Computed values

4H-SiC (P63mc), Be on Si's site next to Ti on Si's site, 4H polytype, charge -1, spin 1/2, on the hexagonal site of Si and the quasi-cubic site of Si, about C1 symmetry, nucleus: Si with 4 C at 1.86 to 1.90 Å, 1.86 Å from the atom with the most spin, the 3rd highest in isotropic coupling's size of 3 such | DD-PBE0 on HSE06 geometries (remark: the isotropic part lacks core polarization) | isotropic ²⁹Si hyperfine coupling a: 21.5 MHz | axial ²⁹Si hyperfine coupling b (A∥ = a + 2b): 0.52 MHz